DFT results

| formula | case | theory | remark | result |
|---|---|---|---|---|
| H on O's site in a stack of amorphous HfO₂ between TiN(001) electrodes | amorphous HfO₂ region, 8.3 Å away from the last atomic plane of the electrode at interface 1, bonded to 3×Hf, 8.6×10¹³ cm⁻² | r2SCAN meta-GGA | one site in one model; includes a wider rearrangement of the stack; not checked against measurements | formation energy with the electron reservoir at the electrode Fermi level and H₂ and O₂ molecules as the atomic reservoirs 5.40 eV |
| interstitial O in a stack of amorphous HfO2 and amorphous SiO2 between TiN(001) electrodes with 1.7 more O per nm² | 4.2 Å from the electrode's outer plane at interface 1 (with the amorphous HfO2), in the amorphous HfO2, 8.6×10¹³ per cm² | LAK | one site in one model; the defect moves or rebonds away from this site; includes a wider rearrangement of the stack; only one void was searched; not checked against measurements | formation energy at the Fermi energy of the electrode, using the O₂ molecule as the chemical potential reference -4.21 eV |